Simulation summary

Calculations on the aqueous oxidation of the Si-Si bond of Si(GeH3)(SiH3)(OH)-SiH3 (a cluster model of SiGe) by peracetic acid (multistep oxidation in 1 M etchant with 3 extra explicit solvent waters) with ωB97M-V/C-PCM//B3LYP-D4 (remark: this method missed its lab check) yield a free energy of the pre-reaction complex with respect to the isolated reactants at 25 °C of 30.0 kJ mol⁻¹, a ΔG‡(TS1) relative to separated reactants (Si–O formation + 2 H transfers, 25 °C) of 90.3 kJ mol⁻¹, a ΔG for forming the first intermediate, an adduct, from the separate reactants at 25 °C of 85.4 kJ mol⁻¹, a Gibbs free energy of the second transition state (H transfer) relative to the separated reactants at 25 °C of 81.7 kJ mol⁻¹, a free energy of intermediate 2 (an adduct) with respect to the isolated reactants at 25 °C of 80.4 kJ mol⁻¹ and a Gibbs energy of the third transition state relative to the separated reactants (Si-O forms, Si-Si breaks, O-O breaks and 3 H transfers, 25 °C) of 100.4 kJ/mol.
Calculations on the breaking of the V-O bond in a cluster model of V2O5, VO(OH)2-OVO(OH)2, by HF with H3O⁺ participation in the aqueous phase (1 M pre-complexed etchant, +3 explicit H2O, new metal-ligand bond forms first) with PBE0-D3(BJ)/SMD//B3LYP-D4 (remark: this method missed its lab check; includes the metal's uptake of water; the metal may hold too few waters; forms with a further bridge, which can be much lower, were left out) yield a free energy of the pre-reaction complex with respect to the isolated reactants at 25 °C of 20.3 kJ mol⁻¹, a Gibbs free energy difference ΔG at 25 °C of transition state 1 (V-F formation accompanied by H transfer) with respect to the sum of the isolated reactants of 42.6 kJ mol⁻¹, a G_rel of the 1st intermediate (intact bond, new metal-bound group other than H2O, T = 25 °C, referenced to separated reactants) of -0.4 kJ mol⁻¹, a Gibbs free energy of the second transition state (H transfer) relative to the separated reactants at 25 °C of 35.2 kJ mol⁻¹, a Gibbs energy of the 2nd intermediate with respect to the infinitely separated reactants at 25 °C (bond retained, new group other than water coordinated to the metal) of 38.0 kJ mol⁻¹ and a free energy of the third transition state (V-O bond breaking) with respect to the isolated reactants at 25 °C of 49.4 kJ mol⁻¹.
With PBE0-D3(BJ)/SMD//B3LYP-D4, we obtain for water-induced rupture of the Ge–Ge bond in the model SiGe cluster Ge(SiH3)2(OH)-GeH3 in aqueous medium (extra explicit H2O: 3, medium: pure water, mechanism: associative) (remark: this method missed its lab check) a free energy of the pre-reaction complex with respect to the isolated reactants at 25 °C of 10.6 kJ mol⁻¹, a ΔG for forming the first intermediate, an adduct, from the separate reactants at 25 °C of 124.8 kJ mol⁻¹, a G(TS2) − G(separated reactants) for the Ge–Ge bond-breaking step at 25 °C of 141.4 kJ mol⁻¹, a Gibbs energy of the 2nd intermediate with respect to the infinitely separated reactants at 25 °C (bond ruptured, new group attached to the centre) of 137.6 kJ mol⁻¹, a relative free energy ΔG of the bond-cleaved intermediate Int3 bearing a new group on the centre at 25 °C (separated reactants taken as zero) of 131.3 kJ mol⁻¹ and a ΔG of the product complex vs. separated reactants (25 °C) of 29.9 kJ mol⁻¹.
With r2SCAN-D4/SMD//B3LYP-D4, we obtain for hydrolytic cleavage of the silicon–nitrogen bond of the SiCN model compound Si(OH)3-N(CH3)2 by H2O in an aqueous medium (extra explicit H2O: 3, medium: pure water, mechanism: associative) (remark: this method missed its lab check) a free energy of the pre-reaction complex with respect to the isolated reactants at 25 °C of -12.1 kJ mol⁻¹, a ΔG‡(TS1) relative to separated reactants (Si–O formation + 2 H transfers, 25 °C) of 34.4 kJ mol⁻¹, a ΔG(separated reactants → intermediate adduct) at 25 °C of -20.9 kJ mol⁻¹, a relative Gibbs energy of TS2 (Si-N cleavage and H transfer, 25 °C, separated reactants = 0) of -7.4 kJ mol⁻¹ and a ΔG of the product complex vs. separated reactants (25 °C) of -66.2 kJ mol⁻¹.
Calculations on HF2⁻-induced splitting of SiH3-GeH3 (SiGe model cluster) at its Si–Ge bond under aqueous conditions (3 additional explicit water molecules, 1 M etchant, associative mechanism) with LC-ωPBE-D3(BJ)/SMD//B3LYP-D4 (remark: this method missed its lab check) yield a free energy of the pre-reaction complex with respect to the isolated reactants at 25 °C of 29.6 kJ mol⁻¹, a G(TS1) − G(separated reactants) for Si–F formation at 25 °C of 66.9 kJ mol⁻¹, a ΔG for forming the first intermediate, an adduct, from the separate reactants at 25 °C of 62.4 kJ mol⁻¹, a Gibbs energy of the 2nd intermediate with respect to the infinitely separated reactants at 25 °C (bond ruptured, new group attached to the centre) of 90.1 kJ mol⁻¹, a Gibbs free energy change at 25 °C from the separated reactants to the third transition state (2 H transfers) of 93.9 kJ mol⁻¹ and a ΔG of the product complex vs. separated reactants (25 °C) of -50.6 kJ mol⁻¹.
With DLPNO-CCSD(T)/CBS//B3LYP-D4 plus ωB97M-V/SMD solvation, we obtain for the breaking of the silicon-silicon bond in SiH2F-SiH3 (a molecular model of silicon) by the OH⁻ ion in water (3 additional explicit water molecules, 1 M etchant, associative mechanism) (remark: this method missed its lab check) a free energy of the pre-reaction complex with respect to the isolated reactants at 25 °C of 39.1 kJ mol⁻¹, a ΔG for forming the first intermediate, an adduct, from the separate reactants at 25 °C of -14.4 kJ mol⁻¹, a G(TS2) − G(separated reactants) for the Si–Si bond-breaking step at 25 °C of 5.9 kJ mol⁻¹, a Gibbs energy of the 2nd intermediate with respect to the infinitely separated reactants at 25 °C (bond ruptured, new group attached to the centre) of -6.8 kJ mol⁻¹ and a ΔG of the product complex vs. separated reactants (25 °C) of -119.7 kJ mol⁻¹.
Calculations on the aqueous cleavage of the Si-O bond of SiF3-OSi(OH)3 (a cluster model of SiO2) by H3PO4 (3 further explicit waters, etchant at 1 mol/L, associative path) with ωB97M-V/C-PCM//B3LYP-D4 (remark: this method missed its lab check) yield a free energy of the pre-reaction complex with respect to the isolated reactants at 25 °C of 11.5 kJ mol⁻¹, a Gibbs free energy difference ΔG at 25 °C of transition state 1 (Si-O formation accompanied by H transfer) with respect to the sum of the isolated reactants of 14.3 kJ mol⁻¹, a ΔG for forming the first intermediate, an adduct, from the separate reactants at 25 °C of 13.9 kJ mol⁻¹, a Gibbs free energy change ΔG on going from the separated reactants to the second TS (Si–O bond formation) at 25 °C of 34.1 kJ mol⁻¹, a free energy of intermediate 2 (an adduct) with respect to the isolated reactants at 25 °C of 16.9 kJ mol⁻¹ and a Gibbs energy ΔG at 25 °C of the third intermediate (an adduct) referenced to infinitely separated reactants of 19.3 kJ mol⁻¹.
With LC-ωPBE-D3(BJ)/SMD//B3LYP-D4, we obtain for the aqueous cleavage of the Hf-N bond of Hf(NH2)3-NHHf(NH2)3 (a cluster model of a nitrogen-rich nitride of Hf) by water (3 extra explicit H2O, pure water, hydrolysis reaction) (remark: this method missed its lab check; includes the metal's uptake of water; the metal may hold too few waters; forms with a further bridge, which can be much lower, were left out) a free energy of the pre-reaction complex with respect to the isolated reactants at 25 °C of -421.8 kJ mol⁻¹, a ΔG‡ (Hf–N cleavage, 25 °C, vs. separated reactants) of -364.6 kJ mol⁻¹ and a ΔG of the product complex vs. separated reactants (25 °C) of -373.2 kJ mol⁻¹.